DFT results

crystal, symmetry, functional, result
ScIr6Ga5, Cmmm, DFT (r2SCAN), small-sphere absorption in water over the 400–700 nm range 11 μm²/μm³; small-sphere absorption in water over the 700–1350 nm range 5.8 μm²/μm³
Y₆MoO₁₂, "R3̄, rhombohedral", DFT (r2SCAN), occupation n_4d per Y atom 1.2; mean energy of the filled yttrium 4d states measured from the valence band edge -2.18 eV; occupation n_4d per Mo atom 3.3; mean energy of the filled molybdenum 4d states measured from the valence band edge -4.33 eV; occupation n_2p per O atom 4.9; mean energy of the filled oxygen 2p states measured from the valence band edge -1.74 eV
CrSiO3, C2/c, hybrid DFT (HSE06), maximum absolute site-projected moment within Cr spheres 3.16 Bohr magnetons
CaAt₂, "P3̄m1, trigonal", r2SCAN+SOC, valence-band spin splitting 0.00 meV; linear-in-k valence-band spin-splitting parameter 0.00 eV Å; spin splitting of the conduction band 0.00 meV; linear spin-splitting coefficient of the conduction band 0.00 eV Å
Cu₄O(PO₄)₂, "Pnma, orthorhombic", DFT (r2SCAN), bulk modulus K 109 GPa
CaCr(PO₄)₂, "C2/m, monoclinic", r2SCAN+U, effective mass of electrons 1.40 m₀
Rb₄Y₃PuO₈, "R3̄m, rhombohedral", r2SCAN+U, Y–O nearest-neighbor distance 2.31 angstrom; Pu–O nearest-neighbor distance 2.38 angstrom; Rb–O nearest-neighbor distance 2.89 angstrom
Ti₂IrSe₆, "C2/m, monoclinic", r2SCAN+rVV10, E_f -0.97 eV/atom
Sc₃Pt₂Ga₃, "P6̄2m, hexagonal", DFT (r2SCAN), electronic density of states N(EF) with SO coupling 0.50 per eV per atom
Rb₄SnBr₆, "R3̄c, rhombohedral", r2SCAN+rVV10, V/N 37.0 Å3/atom
LaMnRuC₂, "I4̄m2, tetragonal", DFT (r2SCAN), "ε″ (interband, 3 eV) 12; ε″ (interband, 5 eV) 9.2"
Cs₂KTlCl₄, "P2/m, monoclinic", r2SCAN+rVV10, zz component of the K electric-field-gradient tensor in its principal axis system 0.76 ×10²¹ V/m²; asymmetry parameter η of the K EFG tensor 0.06; magnitude of CQ(K) 1.11 MHz; frequency of the uppermost K NQR line 0.556 MHz; zz component of the Tl electric-field-gradient tensor in its principal axis system 2.96 ×10²¹ V/m²; asymmetry parameter η of the Tl EFG tensor 0.34